Computed values

Co diffusion along the coincidence interface of Cu(111) with O-terminated α-quartz SiO2(0001) (matched at 4:1 surface cells, rotated by 0°, SiO2 strained by 2.8% and 2.8%) was studied in r²SCAN (remark: this method missed its lab check; an idealized interface), where its vacancy-mediated migration barrier of substitutional Co on Cu sites along [1̄01], as an Co–vacancy pair equals 1.49 eV, its vacancy-mediated migration barrier of substitutional Co on Cu sites along [12̄1], as an Co–vacancy pair equals 1.49 eV and its E_m of the Co interstitial/interstitialcy along [12̄1] equals 0.86 eV.
Within GGA-PBEsol, Co diffusion along the Σ27 (115)[1-10] symmetric tilt grain boundary in fcc Cu (remark: the same calculation in r2SCAN missed its lab check) is found to have a vacancy-mediated migration barrier of substitutional Co on Cu sites along [11̄0], as an Co–vacancy pair of 0.57 eV, a vacancy-mediated migration barrier of substitutional Co on Cu sites along [552̄], as an Co–vacancy pair of 0.81 eV and an E_m of the Co interstitial/interstitialcy along [11̄0] of 0.41 eV.